crystal & space group & theory & remark & result \\
\hline
Tl3Hf4Zr2N4 & P63/mmc & r2SCAN & - & volume 16.2 Å³/atom \\
BiZnO$_2$Cl(001) surface & P4mm & r2SCAN & may be polar & surface energy per unit area 0.60 J m-2 \\
ordered OsGa$_{0.5}$Al$_{1.5}$ & Amm2 & HSE06 & - & HSE06 bulk modulus 209 GPa; shear modulus (HSE06) 159 GPa; Young's modulus calculated with HSE06 380 GPa \\
Cs$_2$MgBr$_4$ & I4/mmm & r2SCAN & - & theoretical density 3.90 g cm⁻³; energy above the lowest-energy combination of other phases 9 meV/atom; cohesion energy 3.13 eV atom⁻¹ \\